reaction Ir(EtCp)(cod)* + O* → Ir(cod)* + cyclo[C(CH2CH3)(O)CHCHCHCH]* on Ir(211), cod: 1,5-cyclooctadiene / optB88-vdW//rev-vdW-DF2 (remark: the same calculation in rev-vdW-DF2 missed its lab check; an adsorbate's ring lies on the surface, and has nearly left its metal; the saddle is only one stage's, and another may be higher; the barrier may be far too high, as the path may not begin at the reactant's lowest pose; DFT didn't follow the whole path) / E_a relative to separately adsorbed reactants: 1.86 eV
the reaction RhCl3* + Si* → RhCl2* + SiCl* on Rh(111) precovered with 9.9 Si per nm², 1.01 nm² cell / rev-vdW-DF2 (remark: this method missed its lab check on clean surfaces' barriers; a bond is so stretched that an adsorbate may be little more than its pieces; it may split as it lands) / E_a relative to separately adsorbed reactants: 0.51 eV